First-principles data

| compound | symmetry | theory | result |
|---|---|---|---|
| SrZnIn | P-6m2 | DFT (r2SCAN) | strontium 4d density of states at the Fermi energy per eV per strontium atom 0.56; zinc 3d density of states at the Fermi energy per eV per zinc atom 0.006; indium 5s density of states at the Fermi energy per eV per indium atom 0.016; indium 5p density of states at the Fermi energy per eV per indium atom 0.50 |
| ZnScLa2 | Imm2, orthorhombic | DFT (r2SCAN) | lanthanum 5d density of states at the Fermi energy per eV per lanthanum atom 1.06; lanthanum 4f density of states at the Fermi energy per eV per lanthanum atom 0.14; scandium 3d density of states at the Fermi energy per eV per scandium atom 1.10; zinc 3d density of states at the Fermi energy per eV per zinc atom 0.016 |